1. P42/nmc ZrO₂ containing 3.12 cation% Al, 3.12 cation% Sc and compensating vacancies on 1.56% of O sites, unstressed, disorder represented by a single Zr₃₀AlScO₆₃ quasirandom cell: HSE06 (remark: not checked against measurements) theoretical band gap (counting any defect levels) 5.64 eV